Simulation summary

Crystal & Symmetry & Case & Functional & Remark & Result \\
\hline
rutile VO₂ & - & (0 0 1) surface, 4.2-Å-thick slab & r2SCAN meta-GGA & - & mean nearest-neighbor separation 1.795 Å; distance between the top and bottom atomic planes of the slab 2.768 Å; shortest interatomic contact 1.781 Å \\
Y2GaTe & Cmcm & (001) surface, 10.3 Å film & DFT (PBEsol) & - & specific surface energy 1.1 J m-2 \\
Ta2WMoN4 & P3m1 & neutral Ta-on-Mo antisite, 32-atom cell & r2SCAN+rVV10 & - & mean density of states in a window of roughly ±0.4 eV centred on E_F 0.270 states/eV per atom \\
stannite-type ZnCu₂GeS₄ & - & arsenic on the germanium site (As_Ge), substitution level 1/5 & r2SCAN meta-GGA & - & total spin moment m_s of the cell 1 Bohr magnetons; maximum local spin moment 0.118 Bohr magnetons \\
Sr2SiS4 & Ama2 & neutral Li interstitial, 28-atom cell, from the pure elements & DFT-LDA & doubtful: it includes the strain energy of another functional's geometry & E_form 0.1 eV \\
AuK₂Br₄ & P4/mmm, tetragonal & - & vdW-DF3-opt1 & - & mean density of states in a window of roughly ±0.4 eV centred on E_F 0.275 states/eV per atom \\
I & P2/c, monoclinic & neutral vacancy (V_I) (site 1 of 2), 32-atom cell, μ_i = μ_i(pure element) & r2SCAN+D3(BJ) & doubtful: it includes the strain energy of another functional's geometry & E_form 0.7 eV \\
Fe4Co4Ni5 & I4/m & neutral Fe vacancy, 26-atom cell & r2SCAN meta-GGA & - & mean density of states in a window of roughly ±0.4 eV centred on E_F 0.649 states/eV per atom; spin polarisation in the vicinity of the Fermi level -59.12 %; total spin moment m_s of the cell 42.1 Bohr magnetons; maximum local spin moment 3.105 Bohr magnetons \\
In₃La₅O & Fmmm, orthorhombic & - & r2SCAN meta-GGA & - & mean density of states in a window of roughly ±0.4 eV centred on E_F 0.847 states/eV per atom \\
Cu₃Sc₃SiGe₂ & P31m, trigonal & gold on the copper site (Au_Cu), substitution level 1/9 & PET-OMAD-S (machine-learned potential) & - & substitution energy E_sub -0.3 eV \\
CdCo2F6 & P-31m & (11-20) surface, 10.3 Å film & DFT (PBEsol) & - & maximum local spin moment 2.602 Bohr magnetons \\
Sc₆TeO₁₂ & R-3, rhombohedral & (10-11) surface, 11.8-Å-thick slab & HSE06 hybrid DFT & - & mean nearest-neighbor separation 1.952 Å; distance between the top and bottom atomic planes of the slab 10.85 Å; shortest interatomic contact 1.883 Å \\